Formula	System	Theory	Result
zinc blende ZnS	Be_Zn	DD-RSH-CAM	nearest-neighbour Be–S distance, charge state 0 2.15 angstrom; Be dopant offset from the lattice site at q = 0 0.01 angstrom
hexagonal CdS	Be_Cd	DD-RSH-CAM	nearest-neighbour Be–S distance, charge state +2 2.07 angstrom; Be dopant offset from the lattice site at q = +2 0.31 angstrom